Within GAM, a (110)-oriented surface of tetragonal WIr intermetallic in P4/mmm (11.7-Å-thick slab) is found to have a γ_surf of 3.89 J m⁻². The (100) surface of LaRuNiGa2 in P4/nmm (6.5 Å film) was studied in MACE-MPA-0 (machine-learned potential), where its γ_surf equals 1.25 J m⁻². Within r2SCAN meta-GGA, the (110) surface of MgTaRh2 in P4/mmm (6.4 Å film) is found to have a WF of 4.48 eV. monoclinic As1 Ca2 N1 Zn1 (100) in P2_1/m (12.7-Å-thick slab) was studied in PBEsol+D3, where its E_vac − E_VBM equals 1.96 eV. Within PET-MAD-S 1.6+D3(BJ) (machine-learned potential), monoclinic In2 Po5 in C2/m is found to have a ΔE_f of -0.17 eV atom⁻¹. Within DFT (PBEsol), trigonal barium osmium iron oxide (BaOsFeO6) in P312 (remark: doubtful: the run may have ended in a false, metastable or unconverged electronic or spin state) is found to have a largest on-site spin moment of 1.262 Bohr magnetons. Within r2SCAN meta-GGA, the (11-20) surface of VTi3C3N in R3m (4.5 Å film) is found to have a WF of 3.99 eV. Within AM05, a neutral Pd-on-Mg antisite (next to 2 Ca, 9 Mg and 1 Pd) in triclinic CaMg11Pd intermetallic in P-1 (supercell size: 26 atoms, reference: pure elements) (remark: doubtful: it includes the strain energy of another functional's geometry) is found to have a ΔE_f of -1.14 eV. Within vdW-DF-cx, Sr2IrPdO6 in P-1 is found to have a DOS within ~0.4 eV of E_F of 0.456 states/eV per atom, a spin polarization ratio near the Fermi energy of -11.45 % and a largest on-site spin moment of 1.097 Bohr magnetons. ilmenite cadmium titanate was studied in r2SCAN meta-GGA, where its median photon energy hν for optical transitions equals 6.749 eV. Within DFT (PBEsol), Fe at the W position in monoclinic strontium tungstate (SrWO4) in C2/c (1 out of 4) (remark: doubtful: it relaxed to a cell whose proportions differ from the given one's by over 8%) is found to have a net spin magnetic moment per cell of 2 Bohr magnetons and a largest on-site spin moment of 1.235 Bohr magnetons. Within r2SCAN meta-GGA, trigonal cesium rubidium sodium arsenide (Cs3RbNa2As2) in P3m1 is found to have a Rb2NaAs–Cs2NaAs mixing energy (P63/mmc endmembers as reference) of 3.453 meV/atom. Within DFT (PBEsol), SrAuAs in I41md is found to have a DOS within ~0.2 eV of E_F of 0.291 states/eV per atom. As at the Sn position (site 4 of 6) in trigonal AuCuInSn3 intermetallic in P3m1 (1 out of 18) was studied in r2SCAN meta-GGA, where its energy of substitution equals 0.06 eV. Within HSE06 hybrid DFT, Se at the O position (next to 2 Ba and 4 Sr) in monoclinic ordered Ba0.2Sr0.8O in C2/m (10% Se doping) is found to have a unit-cell parameter a of 12.46 Å, a lattice parameter b of 3.784 Å, a lattice constant c of 9.371 Å, a mean dopant–neighbour distance over the 6 closest atoms of 2.940 Å and a change in average atomic volume of 7.741 %. trigonal calcium silver zinc phosphide (Ca3Ag2Zn2P4) in P-3m1 was studied in r2SCAN meta-GGA, where its DOS within ~0.4 eV of E_F equals 0.072 states/eV per atom.